Simulation summary

1. amorphous InGaZnO4, O atom (bonded to 2 In and 2 Zn; 3.88 Å from the defect) at interstitial H (charge +1; as a hydroxyl; nearest metals In at 2.6 Å, In at 2.6 Å, In at 2.8 Å, Ga at 3.3 Å and In at 3.3 Å): r2SCAN (remark: such values missed their lab check; a learned potential made the glass; the sign means little, as η is near 1) quadrupole coupling C_Q of ¹⁷O 3.66 MHz, field-gradient asymmetry η 0.94